DFT results

Task: estimate the RPBE on rescaled r²SCAN geometries result for a neutral Nb vacancy in NbSi2 [P6222] (removed Nb referred to the pure element) (remark: not checked against measurements).
Answer: defect formation enthalpy ΔHf 3.6 eV